Task: estimate the r²SCAN result for CeIr$_{2}$B$_{2}$ (Fddd).
Answer: abs. cross section per particle volume (small sphere in water, 400–700 nm) 11 μm²/μm³ and abs. cross section per particle volume (small sphere in water, 700–1350 nm) 7.8 μm²/μm³